Simulation summary

Ti-Cu compound TiCu (P4/nmm), -1.5% (001) biaxial strain | PET-MAD-S 1.6 (machine-learned potential) | strain energy 3.603 meV per atom | mean biaxial stress (tension positive) -2.665 GPa
Pb3S2Se (Immm) | DFT-PBEsol (remark: without LO-TO splitting) | ω_max(Γ) 203 cm⁻¹
Ba3MgNb2O9 (barium magnesium niobium oxide) (P-3m1) | SevenNet-l3i5 (machine-learned potential) | min. optical phonon freq. at Γ (imag. as negative) 89.51 cm⁻¹
HfZr3O8 (Amm2), +1% biaxial strain in the (010) plane | rSCAN | conduction-band effective mass 0.90 m0